Computed values

With r2SCAN meta-GGA, we obtain for rhombohedral Hf₆ZrC₇ [#166] a theoretical energy gap of 0.00 eV.
Calculations on orthorhombic Ti₂WGe₆ [#21] (+3% biaxial strain in the (001) plane, other dimensions held) with r2SCAN meta-GGA yield a theoretical energy gap of 0.00 eV.
Calculations on trigonal Zn₆S₃SeTe₂ [#156] (-1.6% biaxial strain in the (0001) plane) with HSE06@PBE yield a theoretical energy gap of 1.14 eV.
Calculations on rhombohedral Ge₂Bi₂Te₅ [#160] (+1.5% biaxial strain in the (0001) plane) with rSCAN yield a theoretical energy gap of 0.38 eV.